Simulation summary

[HISS] Al3Rh in #194, (11-20) face, 6.4 Å thin film (remark: doubtful): work function = 4.6 eV